With HSEsol, we obtain for ordered Hg₀.₂₅Cd₀.₇₅O (space group #221) a theoretical Eg of 0.00 eV.